r2SCAN on r2SCAN+rVV10 geometries run on bare Cu(111), intact adsorbed EtSH, coverage 1.14 per nm² finished: adsorbate-modified work function = 3.80 eV
LAK on r2SCAN geometries run on low-density a-InGaZnO4 (ρ = 5.53 g/cm³), In atom (bonded to 5 O at 2.09 to 2.29 Å), defect-free, melt-quenched sample 1 (remark: such values missed their lab check, which had only other elements; a learned potential made the glass; the sign means little, as η is near 1) finished: ¹¹⁵In nuclear quadrupole coupling constant (C_Q) = -256 MHz
r2SCAN+rVV10 run on YAlO3 crystallizing in the ilmenite structure type, R-3 phase, no external stress (remark: not checked against measurements; the ilmenite-type cell's phonons weren't tested) finished: shortest crystallographic axis length = 5.196 Å, second-largest lattice parameter = 5.196 Å, largest unit cell length = 14.350 Å, formula-unit volume = 55.91 Å³, maximum displacement d_max from ideal sites = 0.10 Å
PBEsol on HSE06 geometries run on 4H-SiC, arsenic replacing silicon neighboring the silicon vacancy, 4H polytype, charge -1, spin 1, on the quasi-cubic site of Si and the quasi-cubic site of Si, about C1 symmetry, nucleus: Si with 4 C at 1.83 to 1.90 Å, 1.83 Å from the atom with the most spin, the higher in isotropic coupling's size of 2 such finished: atomic spin population (Voronoi partitioning) = 0.011 electrons